Computed values

Formula  Symmetry  Case  Method  Remark  Result
TiSnSe4  C2/m  -  r2SCAN+D3(BJ)  -  theoretical band gap 0.00 eV
KAgCl3  C2/c  neutral Cl vacancy (2-fold site), 30-atom cell, from the pure elements  PET-OMat-S (machine-learned potential)  doubtful: it relaxed to a cell whose proportions differ from the given one's by over 8%  formation energy 1.02 eV
tetragonal AuCo2Zr2  P4/mbm, tetragonal  -  HSE  doubtful: it includes the strain energy of another functional's geometry  formation energy -0.18 eV/atom
KAlC2O6  R-3  neutral O interstitial, 40-atom cell, from the pure elements  LDA  doubtful: it includes the strain energy of another functional's geometry  formation energy 1.57 eV